Computed values

Calculations on C2Si (space group P3m1) with PBE yield a lattice constant a of 2.944 Å, a lattice constant c of 7.221 Å, a density of 3.193 g/cm³, a mean distance to the nearest neighbour of 1.727 Å and a shortest distance between two atoms of 1.540 Å. With PBEsol, we obtain for Cd2AsBr (space group P3m1) a volume of 27 Å³ per atom.